First-principles data

We ran vdW-DF2 on a germanium substitutional on gold in Au₂Nb (space group P6/mmm) (1/18 substitution) (remark: doubtful: it includes the strain energy of another functional's geometry) and found that its substitution energy is 1.01 eV.
When ordered Mg₀.₅Cd₀.₂₅Hg₀.₂₅Te₀.₂₅Se₀.₇₅ (space group P1) is calculated with r2SCAN, the formation energy is -0.90 eV per atom.
When the (1 0 0) face of UNCl (uranium nitride chloride) (space group P4/nmm) (15.3 Å thick film) is calculated with PBEsol+SOC, the magnetic moment is 0.54 μB per atom.
When Cu₃Ag₂Co₃ (space group Cm) is calculated with HSE06 (remark: doubtful: the cells may be in different spin or electronic states, so their differences needn't come from the stated change), the spin polarisation near the Fermi level is -29.23 % and the largest spin moment on one atom is 2.245 μB.
When the Ag₂PtMg₆ (101̄1) surface (space group P3̄m1) (3.7 Å thick film) is calculated with WC (remark: doubtful: it includes the strain energy of another functional's geometry), the surface energy is 1.12 J/m².
When an indium substitutional on silicon (next to 8 Mn and 6 Si) in Mn₃Si₄ (space group I4/mmm) (1/20 substitution) is calculated with GAM (remark: doubtful: it includes the strain energy of another functional's geometry), the substitution energy is 3.90 eV.
When a neutral lanthanum vacancy (3-fold site) in ordered La₄As₂.₅P₀.₅ (space group I4̄) (simulation box of 28 atoms) is calculated with optB88-vdW, the density of states within about 0.4 eV of the Fermi level is 0.751 states/eV per atom.
When Sc substituting for Ba in Ba2LaRuO6 (space group P-1) (1 in 6) is calculated with TM (remark: not the ground state), the calculated widest gap near the Fermi level is 1.007 eV and the calculated gap between filled and empty levels is 0.000 eV.
We ran HSE06 on ordered Zr₃NiSi₂.₇₅Ge₀.₂₅ (space group P1) and found that its density of states within about 0.4 eV of the Fermi level is 0.356 states/eV per atom.
When a chlorine substitutional on selenium in GaIn₂Te₂Se (space group C2) (1/5 substitution) is calculated with r2SCAN+D3(BJ)-ATM+SOC, the density of states within about 0.4 eV of the Fermi level is 0.352 states/eV per atom.
When the TiSrSb₂ (112̄0) surface (space group R3̄m) (8.2 Å thick film) is calculated with HSEsol, the calculated smallest direct gap is 0.487 eV.
When Mo₆WNb₃ (space group P2₁/m) is calculated with HSE06, the calculated band gap is 0.00 eV.